Computed values

Calculations on W3SeS5 (space group Cm) with r2SCAN+D3(BJ) yield a bulk modulus of 60 GPa.
Calculations on NiNb8(100) surface (space group I4/mmm) (9.6 Å film) with GGA-PBEsol yield a density of states within about 0.2 eV of the Fermi level of 1.245 states/eV per atom.
With DFT-LDA, we obtain for a 2D sheet of β-diarsenic tritelluride (space group R-3m) (1 layer) an electron affinity of 4.41 eV.
Calculations on a neutral Co monovacancy (V_Co) in PdCo4Se8 (space group I-4m2) (26-atom cell) with r²SCAN yield a mean outward shift of the defect site's first shell of neighbours of 0.010 Å and a largest shift of a host atom of 0.401 Å.
With GGA-PBEsol, we obtain for neutral Au on the As site (Au_As) in AuSrAs (space group P-6m2) (24-atom cell, from the pure elements) a formation energy of 1.10 eV.
With r2SCAN+D3(BJ), we obtain for a 2D sheet of Sn3HfS5Se3 (space group Pm) (2 layers) (remark: doubtful) an electron affinity of 5.68 eV.
With EAM (force field), we obtain for Ni4Pd3Co2(110) surface (space group C2/m) (10.2 Å film) a surface energy of 1.97 J/m².
Calculations on a neutral Br monovacancy (V_Br) in PdRb2I2Br4 (space group I4/mmm) (36-atom cell) with DFT-LDA yield a net spin moment of the cell of 1 μB and a largest spin moment on one atom of 0.379 μB.
With r2SCAN+SOC, we obtain for Ga4Ir5Ru(110) surface (space group P4/mmm) (8.0 Å film) a density of states within about 0.2 eV of the Fermi level of 0.613 states/eV per atom.
With PET-OMAD-S+D3(BJ) (machine-learned potential), we obtain for ordered InTe0.5S0.5 (space group Cm) a shear modulus (Hill average) of 14.70 GPa, a Young's modulus (Hill average) of 38.55 GPa and a Poisson's ratio (Hill average) of 0.311.
With GGA-PBEsol, we obtain for a neutral O monovacancy (V_O) (site 1 of 3) in NbTaK2O6 (space group Imm2) (30-atom cell, from the pure elements) a formation energy of 5.39 eV.
With HSE, we obtain for Mg2Ag2BiSb (space group Imma) (remark: doubtful: it includes the strain energy of another functional's geometry) a formation energy of -0.22 eV per atom.
Calculations on CuFe2Sc5 (space group Fmmm) with r2SCAN+rVV10+SOC yield a density of states within about 0.4 eV of the Fermi level of 1.071 states/eV per atom.
With GGA-PBEsol, we obtain for InPd2Gd(110) surface (space group Fm-3m) (9.5 Å film) a density of states within about 0.2 eV of the Fermi level of 0.636 states/eV per atom, a spin polarisation near the Fermi level of -12.04 % and a largest spin moment on one atom of 6.962 μB.
With GGA-PBEsol, we obtain for Mn2CaNP (space group Cmcm) a formation energy of -0.92 eV per atom.
Calculations on Au incorporated on the Ru sublattice (Au_Ru) in Al4Ni3Ru (space group Cmmm) (1 in 4) with r²SCAN yield a density of states within about 0.4 eV of the Fermi level of 0.441 states/eV per atom.